First-principles data

KAuBr6 [P-1], Cs substituting for K, 1 in 4; PBEsol; substitution energy -0.2 eV
O1-nickel dioxide [P3̄m1], nickel-site copper (Cu_Ni), 1-in-9 replacement; HSE06+D3(BJ) (remark: doubtful: it includes the strain energy of another functional's geometry); substitution energy 3.3 eV
Pd₆SnBi₂ [Cm], tin-site gallium (Ga_Sn), 1-in-4 replacement; PBEsol; substitution energy 0.2 eV
Ti₂NbMo₃ [C2], molybdenum-site iron (Fe_Mo) (next to 6 Mo, 4 Nb and 4 Ti), 1-in-12 replacement; LDA (remark: doubtful: it includes the strain energy of another functional's geometry); substitution energy 0.2 eV